{"formula": "single Li adatom on a free-standing pristine GaSe monolayer", "case": "at the relaxed adatom position", "xc": "r²SCAN+rVV10", "remark": "this method missed its lab check", "vertical distance from the sheet midplane [angstrom]": 3.87}
{"formula": "an extra Cd atom in fluorosilicate glass (SiOF) with 7% F", "case": "charge +2, Fermi level at mid-gap, mean over cells' lowest sites", "xc": "r²SCAN", "remark": "not checked against measurements; the glass is a bond-switching model", "solution energy relative to bulk Cd [eV]": 3.09, "solution energy relative to an isolated Cd atom [eV]": 2.02}
{"formula": "AlN:B (4.17 cat%), layered hexagonal structure with the layers fixed flat", "case": "Al46B2N48 SQS supercell, one configuration, coherent with wurtzite (0001) at +2% biaxial strain", "xc": "r²SCAN+rVV10", "effective coordination number of aluminum": 3.9, "mean bond length of aluminum atoms [angstrom]": 1.867, "effective coordination number of boron": 3.0, "mean bond length of boron atoms [angstrom]": 1.530, "effective coordination number of nitrogen": 3.6, "mean bond length of nitrogen atoms [angstrom]": 1.831}
{"formula": "dissociative ionization of gaseous SiF4 into SiF3 + F⁺ + 2 e⁻ by electron impact", "xc": "B2GP-PLYP-D3(BJ)//ωB97X-D3(BJ)", "remark": "not checked against measurements", "thermochemical onset at 0 K [eV]": 24.32}
{"formula": "the reaction H2* + Cl* → HCl* + H* on Mo(321)", "xc": "optB88-vdW//rev-vdW-DF2", "remark": "not checked against measurements", "reaction energy at infinite separation of the adsorbed species [eV]": 1.71}
{"formula": "near-interface O vacancy with 2 N substituted for 2 O beside it, for amorphous SiO2 on amorphous InGaZnO4", "case": "distance from interface 1 into the amorphous InGaZnO4: 0.8 Å", "xc": "HISS", "remark": "one site in one model; a metastable level in HSE06; includes a wider rearrangement of the stack; an unsure charge correction; the same calculation in HSE06 missed its lab check", "(+4/+3) charge transition level above the a-InGaZnO4 VBM [eV]": 3.26, "(+3/+2) charge transition level above the a-InGaZnO4 VBM [eV]": 2.52, "(+2/+1) charge transition level above the a-InGaZnO4 VBM [eV]": 1.48}
{"formula": "(01-12) InF3", "case": "ligand transfer F* + SiHCl(CH3)2 → Cl* + SiHF(CH3)2, which hands Cl to a top In atom (originally bonded to 6 F), in-plane supercell area: 1.17 nm2", "xc": "transition-state theory on rev-vdW-DF2//r²SCAN+rVV10", "remark": "r2SCAN+rVV10 missed its lab check on barriers", "log10 of the rate per empty site in s⁻¹ for gas-phase reactant at 1 Torr crossing the barrier at 150 °C": 2.9, "log10 of the rate per empty site in s⁻¹ for gas-phase reactant at 1 Torr crossing the barrier at 250 °C": 2.6, "log10 of the rate per empty site in s⁻¹ for gas-phase reactant at 1 Torr crossing the barrier at 350 °C": 2.5, "log10(k/s⁻¹) from the adsorbed state at 150 °C": 10.8, "log10(k/s⁻¹) from the adsorbed state at 250 °C": 11.3, "log10(k/s⁻¹) from the adsorbed state at 350 °C": 11.6}
{"formula": "hydroxylated m-HfO2(-111) with terminal and bridging OH coverages of 2.3 and 2.3 nm⁻²", "case": "C atom (bonded to 3 H and C; 1.6 Å above the adsorbate-free surface's top heavy atom) of intact adsorbed ZnEt2, coverage 0.76 × 10¹⁴ cm⁻²", "xc": "r²SCAN on r²SCAN+rVV10 geometries", "C Bader charge (ground state) [e]": 0.06, "Bader charge of C with the core hole (hole charge included) [e]": -1.08, "adsorbate Bader electron gain in the core-hole state (overstates charge transfer)": 0.15}
{"formula": "elementary step CH3NC(CH3)NCH2* + * → CH3NC(CH3)NCH* + H* on Co(0001)", "xc": "harmonic transition-state theory on rev-vdW-DF2", "remark": "this method missed its lab check on barriers", "log10(k1/s⁻¹), forward step, T = 200 °C": 11.1, "log10(k1/s⁻¹), forward step, T = 300 °C": 11.5, "log10(k1/s⁻¹), forward step, T = 400 °C": 11.8, "log10 of the site-normalized backward rate constant in s⁻¹ at unit coverages, 300 °C": 8.5, "log10 of the reaction probability per gas-surface collision at 300 °C": 0.0}
{"formula": "α-quartz silicon(IV) oxide", "case": "point defect O_i, charge -1, spin 1/2, about C1 symmetry, nucleus: O with 2 Si at 1.59 to 1.62 Å, 4.45 Å from the atom with the most spin", "xc": "DD-PBE0 on HSE06 geometries", "¹⁷O isotropic hyperfine coupling constant [MHz]": -7.63, "A_dip(¹⁷O) (A∥ = A_iso + 2A_dip) [MHz]": -1.90, "¹⁷O quadrupole coupling constant [MHz]": -6.03, "atomic spin population (Voronoi partitioning) [electrons]": 0.010}
{"formula": "Ir5La", "sg": "P6/mmm", "case": "structure optimized with r2SCAN", "xc": "HSE06 + Boltzmann transport with a constant mean free path", "remark": "the same calculation in r2SCAN missed its lab check", "apparent carrier concentration from the magnitude of the mean Hall coefficient at 295 K [×10²² cm⁻³]": 6.46, "295 K Hall mobility per nm of MFP [cm²/Vs]": 1.25}
{"formula": "2H-MoTe2:Re (P63/mmc, [Re] = 5.4×10²⁰ cm⁻³, 4.17% of Mo sites)", "case": "bulk layered crystal, periodic array of neutral dopants, at the undoped r2SCAN+rVV10 lattice, site symmetry mm2, no spin-orbit coupling", "xc": "r²SCAN on r²SCAN+rVV10 geometries", "remark": "not checked against measurements; another form is close in energy, and other methods may prefer it", "calculated average majority-spin in-gap impurity band energy relative to the VBM [eV]": 0.51, "calculated offset from the valence band maximum to the bottom of the majority-spin in-gap dopant band [eV]": 0.35, "calculated E_top − E_VBM of the majority-spin in-gap impurity band [eV]": 0.58, "fractional occupancy f of the majority-spin impurity band within the gap [%]": 100, "projection of the spin-up (majority) in-gap impurity band onto the Re atom [%]": 26, "degree of localisation of the majority-spin in-gap impurity band on the atoms neighbouring Re [%]": 11}
{"formula": "TiN (titanium(III) nitride)", "sg": "Fm-3m", "case": "compression ∥ [111], all other σij = 0", "xc": "RPBE", "compressive Cauchy stress at a compressive strain of 21% [GPa]": 64.8, "compressive Cauchy stress at a compressive strain of 22% [GPa]": 62.7}
{"formula": "zinc blende SiGe", "case": "point defect Si_i, chemically ordered alloy, most stable configuration at every charge state", "xc": "HSE06", "remark": "not checked against measurements", "(+2/0) level relative to the valence band maximum [eV]": 0.38, "linear pressure coefficient of ε(+2/0) − E_VBM [meV/GPa]": -4, "pressure derivative of the (+2/0) level depth below the conduction-band minimum [meV/GPa]": -13}
{"formula": "LiNbO3-type lithium metatantalate", "case": "point defect Mo_Li", "xc": "r²SCAN", "remark": "the spin is unsure", "unpaired electron number in the q = +5 state": 0.0, "unpaired electron number in the q = +4 state": 1, "unpaired electron number in the q = +3 state": 2, "unpaired electron number in the q = +2 state": 3, "unpaired electron number in the q = +1 state": 2, "unpaired electron number in the q = -1 state": 0.0}
{"formula": "amorphous In-Ga-Zn-O (In:Ga:Zn = 10:1:1)", "case": "In atom (bonded to 6 O at 2.12 to 2.32 Å), defect-free, melt-quenched sample 4", "xc": "r²SCAN with semicore states", "remark": "such values missed their lab check, which had only other elements; a learned potential made the glass", "¹¹⁵In C_Q [MHz]": -105}
{"formula": "HCl(ad) → Cl(ad) + H(ad) on PtSi(011) (Si termination, b < a < c)", "xc": "rev-vdW-DF2", "remark": "not checked against measurements", "reaction energy at infinite separation of the adsorbed species [eV]": -1.94}
{"formula": "gas-phase dissociative electron attachment e⁻ + n-C3F7 → C2F4 + CF3⁻", "case": "parent molecule: heptafluoropropyl radical", "xc": "ωB97M-V//ωB97X-D3(BJ)", "remark": "not checked against measurements", "thermochemical onset at 0 K [eV]": -0.04}
{"formula": "amorphous InGaZnO4 (a-InGaZnO4)", "case": "O atom (bonded to 1 In, 1 Ga and 2 Zn; 3.05 Å from the defect) at an O vacancy holding two H (charge +2; as one H on metal and a hydroxyl; the missing O was bonded to 3 In; nearest metals In at 2.0 Å, In at 2.1 Å, In at 2.3 Å, Zn at 3.1 Å and In at 3.2 Å)", "xc": "HSE06 on r²SCAN geometries", "remark": "such values missed their lab check; a learned potential made the glass", "oxygen-17 quadrupolar coupling C_Q [MHz]": -1.58}
{"formula": "clean (0001) facet of Ru", "case": "RuO4 adsorbed on a full inhibitor layer of aniline (bound by aniline → C6H6N* + ½ H2; 1.9 per nm²), less one molecule per cell,, 1.57 nm² periodic slab model", "xc": "r²SCAN+rVV10", "shortest adsorbate–surface O–Ru distance (O of the adsorbate, Ru of the surface) [angstrom]": 1.95, "z(Ru, precursor) − z(top heavy atom, undisturbed layer) [angstrom]": 0.6, "net Bader charge on the adsorbed molecule [e]": -1.47}
{"formula": "a-Si3N4 with an areal density of 4.3 per nm² for NH2 and 4.3 per nm² for NH", "case": "reaction N-H* + TiI4 → N-TiI3* + HI, 1.16 nm² periodic slab model", "xc": "r²SCAN+rVV10", "remark": "this method missed its lab check on barriers; its edge-sharing tetrahedra may be unusually reactive; one patch of a glass that a learned potential made; the slab has a lower form", "Ea from the adsorbed state [eV]": 0.45, "energy of the transition state with respect to the separated reactants [eV]": -0.83, "largest barrier from any local minimum along the path [eV]": 0.82}
{"formula": "stack of orthorhombic Hf0.5Zr0.5O2(100) on amorphous SiO2", "case": "at interface 1", "xc": "r²SCAN", "remark": "one small model of the interface; the same calculation in HSE06 missed its lab check", "valence band offset (VBM of orthorhombic Hf0.5Zr0.5O2 less that of amorphous SiO2) [eV]": 0.47, "conduction band offset (CBM of amorphous SiO2 less that of orthorhombic Hf0.5Zr0.5O2) [eV]": 1.44}
{"formula": "homogeneous gas-phase protolytic reaction between NbF5 and HCOOH producing Nb(HCOO)F4 and HF", "xc": "ωB97M-V//ωB97X-D3(BJ)", "remark": "this method missed its lab check on activation energies; the saddle lies below the separated products", "H(TS) − H(separated reactants) at 298 K on the singlet (S = 0) surface [kJ mol⁻¹]": -5.6}
{"formula": "aqueous cleavage of the Hf-O bond of Hf(OH)3-OAl(OH)2(H2O) (a cluster model of doped or mixed HfO2) by acid hydrolysis with H3O⁺", "case": "explicit solvation by 3 extra waters, 1 molar etchant, hydrolytic mechanism", "xc": "r²SCAN-D4/SMD//B3LYP-D4", "remark": "this method missed its lab check; the metal has fewer neighbors than in many solids, so may react far more easily than its film; the metal may hold too few waters; ωB97M-V's barriers on metals are below measured ones; forms with a further bridge, which can be much lower, were left out", "Gibbs free energy of activation ΔG‡ at 25 °C for the greatest climb from the reactants or any previously reached minimum [kJ mol⁻¹]": 42.7, "base-10 logarithm of the per-bond Eyring rate in s⁻¹ at 25 °C and an etchant concentration of 1 mol L⁻¹": 5.3}
{"formula": "sapphire (aluminum(III) oxide)", "case": "point defect O_i, charge +2, spin 1, about C1 symmetry, nucleus: O with 4 Al at 1.87 to 2.03 Å, 2.29 Å from the atom with the most spin", "xc": "HSE06", "remark": "a lower, rearranged state exists; the ground state is unsure", "l = 1 component of the spin population in the atom's PAW sphere [electrons]": 0.067}
{"formula": "amorphous In-Ga-Zn-O (In:Ga:Zn = 1:2:1)", "case": "O atom (bonded to 1 In, 1 Ga and 1 Zn; 2.87 Å from the defect) at an O vacancy holding one H (charge -1; as H on metal; the missing O was bonded to 1 In and 2 Ga; nearest metals In at 1.6 Å, Ga at 1.7 Å, Ga at 2.0 Å, Zn at 3.4 Å and In at 3.8 Å)", "xc": "LAK on r²SCAN geometries", "remark": "such values missed their lab check; a learned potential made the glass; metals trap two of the electrons, and in HSE06 such forms are almost never as stable as charge +1", "oxygen-17 quadrupolar coupling C_Q [MHz]": 5.72}
{"formula": "Rb + Nb system (two neutral atoms in free space)", "case": "lowest electronic state found, classical scattering, repulsive part of the potential, vs. center-of-mass energy", "xc": "scalar-relativistic LDA", "remark": "not checked against measurements", "momentum-transfer cross section at 100 eV [Å²]": 4.91, "momentum-transfer cross section at 300 eV [Å²]": 3.06, "momentum-transfer cross section at 1000 eV [Å²]": 1.62, "momentum-transfer cross section at 3000 eV [Å²]": 0.844}
{"formula": "wurtzite GaN", "sg": "P63mc", "case": "Mg on Ga's site, charge 0, spin 1/2, about C1 symmetry, nucleus: N with 4 Ga at 1.94 to 1.96 Å, 3.13 Å from the atom with the most spin, mean of 2 alike", "xc": "r²SCAN on HSE06 geometries", "remark": "may not be the lowest state of this charge; the cell is far too small for this state; in a test radical the isotropic part was over 25% off the all-electron value", "isotropic ¹⁴N hfcc [MHz]": 1.23, "b(¹⁴N) in A∥ = a + 2b [MHz]": 1.26}
{"formula": "amorphous ternary oxide containing indium and zinc in a mole ratio of 1 to 3", "case": "O atom (bonded to 4 Zn at 1.90 to 2.05 Å), defect-free, melt-quenched sample 4", "xc": "r²SCAN with semicore states", "remark": "such values missed their lab check; a learned potential made the glass", "oxygen-17 quadrupolar coupling C_Q [MHz]": 1.66}
{"formula": "dissociation of gaseous SiH2(OH)2 into SiH2(OH) and OH", "xc": "PBE0-D3(BJ)//ωB97X-D3(BJ)", "remark": "not checked against measurements", "bond dissociation energy at 0 K [eV]": 5.36}
{"formula": "tetragonal (P42/nmc) HfO2 with Ca on 3.12% of the cation sites and compensating vacancies on 1.56% of the O sites", "case": "clamped to the polar phase's (111) plane at +3% biaxial strain, in its own lowest orientation, one quasi-random Hf31CaO63 cell", "xc": "r²SCAN", "remark": "not checked against measurements; the tetragonal cell is distorted, and is tetragonal only on average", "calculated bandgap (counting any defect levels) [eV]": 4.50}
{"formula": "V + Bi system (two neutral atoms in free space)", "case": "lowest state identified, atoms colliding head-on, vs. initial relative kinetic energy", "xc": "scalar-relativistic CCSD(T)", "remark": "not checked against measurements; lacks spin-orbit coupling, which matters here; less sure, as one determinant describes the pair poorly", "minimum internuclear distance at a collision energy of 30 eV [angstrom]": 1.469}